Simulation summary

a shorted capacitor of wurtzite Al0.86B0.14N (0001) between MoSi2(110) electrodes, 8 cation planes thick, ordered alloy with zigzag chains of the rarer cation, tetragonal MoSi2 strained to fit the film, abrupt single-domain model, at the interface that the polarization points away from | r2SCAN+rVV10 (remark: not checked against measurements; an electrode reconstructed) | area-normalised count of contacts from film aluminum to electrode silicon: 3.6 per nm² | d_min(Al_film–Si_electrode): 2.71 Å | average Al–Si contact length (Al in the film, Si in the electrode): 2.74 Å | area-normalised count of contacts from film aluminum to electrode molybdenum: 9.0 per nm² | d_min(Al_film–Mo_electrode): 2.79 Å | average Al–Mo contact length (Al in the film, Mo in the electrode): 3.07 Å